Simulation summary

Compound  Symmetry  System  Theory  Remark  Result
B/P co-doped amorphous silica (3 B and 2 P per 14 Si, Si28B6P4O75 supercell)  -  one H2O molecule, at one cell's bottleneck, in a ring of 6 Si, 1 B, 1 P and 8 O atoms, centred 2.13 Å from the nearest atom of the undisturbed glass, closest contact H to O 1.77 Å  transition-state theory on r2SCAN+rVV10  not checked against measurements; the glass is a bond-switching model; may hold only below about 10^2 Pa; a lower path may be missing; uncertain by an order of magnitude or more; a real film may be far more permeable  log10 of that cell's dilute-gas permeability in mol/(m s Pa) at 25 °C -16.8
Si(100)-(2×1), with one H on each dimer atom  -  etch step (*Si)2(*SiH)SiH + HCl(g) → (*Si)2SiHCl + *SiH2 (HCl breaking the Si-Si dimer bond; biaxially strained by +2%), 1.23 nm² cell  r2SCAN+rVV10  not checked against measurements  reactant adsorption energy (negative if bound) -0.14 eV; reaction energy from separated reactants to product -1.00 eV
bare Mo(110)  -  ordered monolayer of the amine C6H7N (R-NH2 → RNH2*, R = phenyl), 3.58 molecules per nm², 1 per cell  r2SCAN+rVV10 on rev-vdW-DF2 geometries  this kind of calculation missed its lab check; such changes were mostly too negative  WF shift vs. uncoated substrate -1.84 eV
monoclinic HfO2  P21/c  Ir on Hf's site, net spin 0 μB at charge -5 and 1 μB at charge -6, in a metastable form at charge -5  DD-r2SCAN  the same atoms are lower as another defect; an unsure charge correction  charge-state transition level (5-/6-) referenced to the VBM 6.00 eV; charge-state transition level (5-/6-) under the CBM 0.58 eV
gaseous B(NH2)3  -  name: triaminoborane  ωB97M-V//ωB97X-D3(BJ)  -  N 2p contribution to the orbital from which the electron is removed in vertical ionisation 100 %; root-mean-square radius of the orbital emptied on vertical ionisation 1.6 Å
hafnium(IV) fluoride  C2/c, No. 15  -  optB88-vdW//rev-vdW-DF2  not checked against measurements; has imaginary modes  harmonic-phonon reaction enthalpy for formation from solid Hf and F2 gas (298 K, 1 bar) -3.929 eV per atom
C-alloyed polar Pca2₁ HfO2 with C on 3.12% of cation sites  -  stress-free, one quasi-random Hf31CO64 cell  r2SCAN+rVV10  -  average QTAIM atomic charge of C 2.36 e; average QTAIM atomic charge of Hf 2.73 e; average QTAIM atomic charge of O -1.36 e
dissociation of gaseous GaH2(OH) into GaH2 and OH  -  -  CCSD(T)//ωB97X-D3(BJ)  not checked against measurements  bond dissociation energy at 0 K 4.67 eV
aluminium nitride  F-43m, No. 216  three-layer twin on (111), both faces together, repeated every 53 Å  TASK on r2SCAN geometries  not checked against measurements  theoretical BGN 0.161 eV; valence band maximum relative to that of the perfect crystal 0.144 eV; conduction band offset relative to the perfect crystal (positive upward) -0.017 eV
amorphous indium gallium zinc oxide with an atomic ratio of In:Ga:Zn = 3:1:2  -  O atom (bonded to 3 In and 1 Zn; 3.99 Å from the defect) at interstitial H (charge +1; as a hydroxyl; nearest metals Zn at 2.4 Å, In at 2.5 Å, Ga at 2.6 Å, Ga at 2.9 Å and In at 2.9 Å)  DFT (r2SCAN)  such values missed their lab check; a learned potential made the glass; includes a lasting rearrangement of the glass  ¹⁷O C_Q -1.65 MHz; quadrupolar asymmetry 0.59
amorphous SiO2 with 4.1 OH per nm²  -  full inhibitor layer of (tert-butyl)(dimethylamino)dimethylsilane (bound by SiMe2(tBu)(NMe2) + H* → SiC6H15* + C2H7N), 1.45 nm² cell, 2.1 molecules per nm²  rev-vdW-DF2//r2SCAN+rVV10  r2SCAN+rVV10 missed its lab check on layers' densities and losses; one patch of a glass that a learned potential made; the slab has a lower form  layer-averaged reaction energy per molecule -0.89 eV; reaction energy for returning the most weakly bound molecule to the layer -0.61 eV
bare Cu(111)  -  N atom (bonded to H, C and N) of intact adsorbed 1,2,4-triazole, coverage 1.14 per nm²  r2SCAN ΔSCF on r2SCAN+rVV10 geometries  not checked against measurements  core-level N 1s binding-energy shift (relative to N bonded to H, C and N in gaseous triazole, after adding the adsorbate-free surface's work function) -1.38 eV; initial-state part of the N 1s shift (relative to N bonded to H, C and N in gaseous triazole, after adding the adsorbate-free surface's work function) 1.28 eV; final-state (screening) part of the N 1s shift (relative to N bonded to H, C and N in gaseous triazole, after adding the adsorbate-free surface's work function) -2.66 eV
SiO2 on Si(110)  -  Si atom (bonded to 1 H at 1.52 Å, 1 O at 1.72 Å and 3 Si at 2.35 to 2.43 Å; bonded to the added H; 0.5 Å into the Si from the interface) at interstitial H (charge -1; 0.1 Å into the Si from the interface) in a stack  HSE06 ΔSCF  atoms' shifts narrowly missed their lab check; one small model of the interface; the frozen core made Si's shifts 12% too large in test molecules  E_B(Si 2p, with defect) − E_B(Si 2p, same atom without defect) -0.96 eV
amorphous In-Ga-Zn oxide (In:Ga:Zn = 2:3:1)  -  O atom (bonded to 1 In and 2 Ga; 2.86 Å from the defect) at an O vacancy holding two H (charge +2; as one H on metal and a hydroxyl; the missing O was bonded to 2 In, 1 Ga and 1 Zn; nearest metals Ga at 1.8 Å, In at 2.2 Å, Zn at 2.5 Å, In at 2.5 Å and In at 3.6 Å)  LAK on r2SCAN geometries  such values missed their lab check; a learned potential made the glass  ¹⁷O C_Q 4.14 MHz
gaseous MoCpH  -  name: (cyclopentadienyl)hydridomolybdenum  r2SCAN-D4//ωB97X-D3(BJ)  a ground state's spin is unsure  change in electronic energy from triplet to quintet 0.05 eV
AlMeCl2 adsorbed on Ir(111), with a quarter layer of O in fcc hollows (2×2)  -  coverage 0.98 per nm², reacted: split into AlCl2 (on Ir and O) and CH3 (on O), 1 Al-C bond opened  vdW-DF2  not checked against measurements; counts from the monomer, though the vapour can be largely dimers; other products may be lower  ΔE_ads, reactive, from the gas phase (exothermic < 0) -2.05 eV